Compound & Symmetry & Method & Result \\
\hline
RbLiGeF$_{6}$ & P312 & GGA-PBEsol & shear modulus (VRH average) 13.41 GPa; Hill-averaged Young's modulus 34.69 GPa; C$_{11}$ 49.10 GPa; C$_{12}$ 20.04 GPa; C$_{13}$ 17.16 GPa \\
ordered PbHf$_{0.5}$Ti$_{0.5}$O$_{3}$ & Imm2 & SevenNet-l3i5+D3(BJ) (machine-learned potential) & shear modulus (VRH average) 45.02 GPa; Hill-averaged Young's modulus 119.0 GPa; Poisson's ratio from the Hill-averaged bulk and shear moduli 0.322; polycrystalline longitudinal sound velocity 4.468 km/s; S-wave velocity of the polycrystalline material 2.289 km/s; Debye temperature (elastic) 314.9 K \\